First-principles data

Q: What does HSEsol give for the (001) tetragonal NbAu4 surface (I4/mmm, No. 139) (slab thickness = 10.2 Å)?
A: The theoretical energy gap is 0.00 eV.

Task: estimate the r²SCAN result for arsenic substituting for nitrogen in pyrite-type palladium pernitride (Pa-3, No. 205) (sublattice concentration 1/32) (remark: doubtful).
Answer: energy of substitution 0.48 eV

Task: estimate the HSE06+D3(BJ) result for a 2D sheet of monoclinic W5S7Se3 (Cm, No. 8) (1 monolayer) (remark: doubtful).
Answer: EA 3.58 eV

Q: What does r2SCAN+D3(BJ) give for a 2D sheet of hexagonal FGT (P63/mmc, No. 194) (2-layer)?
A: The mean nearest-neighbour distance is 2.455 Å, the thickness between the outermost atoms is 13.47 Å and the average interlayer spacing is 8.250 Å.

Q: What does r²SCAN give for arsenic substituting for sulfur (next to 3 Cr and 1 In) in breathing pyrochlore CuInCr4S8 (sublattice concentration 1/16)?
A: The energy of substitution is 2.17 eV.

Task: estimate the r²SCAN result for a neutral tellurium vacancy in cubic Ag3Te (Pm-3m, No. 221) (32-atom simulation cell).
Answer: avg. 1NN radial relaxation around the defect (+ outward, − inward) -0.142 Å and maximum host-atom displacement 0.142 Å

Q: What does r²SCAN give for Cs2Ag2HfSe4 (C222)?
A: The lattice constant a is 6.337 Å, the b-axis lattice constant is 14.49 Å and the lattice parameter c is 6.318 Å.

Task: estimate the GGA-PBEsol result for rhombohedral RbNbI6 (R-3, No. 148).
Answer: elastic modulus C44 7.91 GPa, highest zone-center phonon frequency of the computed cell 162.9 cm⁻¹, Poisson's ratio (Hill) 0.335, aggregate compressional wave velocity VP 1.825 km s⁻¹, polycrystalline transverse sound velocity 0.909 km s⁻¹ and Debye temperature derived from elastic moduli 89.73 K

Q: What does N12 give for the (100) tetragonal Cs2SnCl4Br2 surface (I4/mmm, No. 139) (slab thickness = 3.8 Å)?
A: The E_vac − E_VBM is 6.46 eV.

Task: estimate the r2SCAN+rVV10 result for the (11-20) surface of BaRuPtO6 (P312) (5.3 Å film).
Answer: net magnetization 0.00 μB per atom

Task: estimate the GGA-PBEsol result for the (001) orthorhombic Ta6RhPt5 surface (Immm, No. 71) (slab thickness = 5.9 Å).
Answer: workfunction 4.63 eV

Q: What does vdW-DF2 give for the (100) orthorhombic K3F2Br surface (Immm, No. 71) (slab thickness = 10.7 Å)?
A: The theoretical Eg^dir is 2.972 eV.

Task: estimate the HSE result for neutral antisite chlorine on the bromine sublattice (site 2 of 2) in tetragonal Cs2IrClBr5 (I4mm, No. 107) (36-atom supercell, elemental reference states) (remark: doubtful: it includes the strain energy of another functional's geometry).
Answer: E_form -0.33 eV

Task: estimate the r²SCAN result for germanium substituting for manganese in B2 NiMn (sublattice concentration 1/16).
Answer: energy of substitution 0.35 eV

Q: What does HISS+SOC give for the (100) tetragonal MgHfBi surface (P4/nmm, No. 129) (slab thickness = 8.7 Å)?
A: The workfunction is 3.92 eV.

Q: What does N12-SX give for cubic CrAsSe (P213, No. 198)?
A: The theoretical max. energy gap near EF is 1.861 eV, the theoretical occupied-unoccupied gap is 1.861 eV and the maximum spin magnetic moment on a single atom is 2.904 μ_B.

Q: What does LDA give for hexagonal Fe6AlGaSi4 (P6/mmm, No. 191)?
A: The Debye temperature derived from elastic moduli is 602.8 K.

Task: estimate the GGA-PBEsol result for YCuSTe (P21/c).
Answer: bulk modulus B 74 GPa

Task: estimate the HSE result for the (100) surface of V2WSi2 (P4/mbm) (12.9 Å film).
Answer: workfunction 4.70 eV

Task: estimate the HSE result for Ti2CrRh (P4/mmm).
Answer: density of states within about 0.2 eV of the Fermi energy 0.626 states/eV per atom and Fermi velocity averaged over the Fermi surface 4.078 10⁵ m/s

Task: estimate the MACE-MPA-0 (machine-learned potential) result for lead substituting for indium (next to 6 Cu) in hexagonal CoCuIn2 (P6/mmm, No. 191) (sublattice concentration 1/18).
Answer: energy of substitution 0.50 eV

Q: What does r2SCANh give for titanium substituting for indium in tetragonal In4PAs2Sb (I-42m, No. 121) (sublattice concentration 1/16) (remark: doubtful)?
A: The theoretical max. energy gap near EF is 0.699 eV.

Task: estimate the LDA result for O substituting for N in Cr3PdN (Pm-3m) (25% O) (remark: not the ground state; doubtful).
Answer: density of states within about 0.4 eV of the Fermi energy 1.238 states/eV per atom

Q: What does GGA-PBEsol give for the (110) surface of Sr4Cu2Al3 (C2/m) (15.5 Å film)?
A: The surface energy per unit area is 0.80 J m⁻².